Formula	Theory	Remark	Result
S vacancy filled by CH<sub>3</sub> in a freestanding 2H-MoS<sub>2</sub> monolayer	r²SCAN+rVV10	the same atoms are lower as another defect; not checked against measurements	formation energy when neutral (from graphite, H2 gas and α-S) 2.97 eV
Se vacancy filled by NO in a freestanding 2H-WSe<sub>2</sub> monolayer	rev-vdW-DF2	not checked against measurements	formation energy when neutral (from N2 gas, O2 gas and solid Se) 0.64 eV
Os on W's site in free-standing monolayer 2H-WS2	HSE06 hybrid DFT	a hybrid suits the metal reservoir poorly; not checked against measurements	formation energy when neutral (from hcp Os and bcc W) 3.27 eV
free-standing 2H-MoTe<sub>2</sub> monolayer with an Ni interstitial inside the layer	rev-vdW-DF2	not checked against measurements	formation energy when neutral (from fcc Ni) 0.83 eV